DFT results

silicon-I, Zr_i, q = +1, S = 3/2, approximately Td symmetry | r2SCAN on HSE06 geometries | total spin population on the Si atoms: 2.17 electrons | total spin population on the Zr atoms: 0.83 electrons